Calculated properties

According to r²SCAN+SOC, I substituting for Te in ScPd5Te [P4/mmm] (1 in 4) has a density of states within about 0.4 eV of the Fermi energy of 0.392 states/eV per atom. According to mTASK, ZrTa₅Al₂C₄ [P-3m1, #164] has a density of states within about 0.4 eV of the Fermi energy of 0.218 states/eV per atom. At the r²SCAN-L level, neutral Ge on the Te site (Ge_Te) (site 2 of 2) in Sc₈Ge₃BiTe₄ [R-3m, #166] (supercell of 32 atoms) shows a density of states within about 0.4 eV of the Fermi energy of 0.226 states/eV per atom. At the v2-sregTM level, Sb at the S position (Sb_S) (site 2 of 4) in TaNbW₂S₈ [P-6m2, #187] (1 in every 24 substituted) shows a density of states within about 0.4 eV of the Fermi energy of 0.508 states/eV per atom. According to HSE, Pt₂NiCuAl₆ (11-20) [P3m1, #156] (4.1 Å thick layer) (remark: doubtful: it includes the strain energy of another functional's geometry) has a surface energy per unit area of 1.55 J/m2. At the r²SCAN level, Ba₄SiCl₄ (001) [C2/m, #12] (9.7 Å thick layer) shows a surface energy per unit area of 0.13 J/m2. At the HSE level, Bi at the Sn position (Bi_Sn) in Sn₆SiO₈ [F-43m, #216] (Bi doping level: 16.7%) (remark: doubtful) shows a calculated largest Eg near the Fermi energy of 0.401 eV. According to HSE, NbRhAs [Pnma, #62] has a density of states within about 0.4 eV of the Fermi energy of 0.454 states/eV per atom.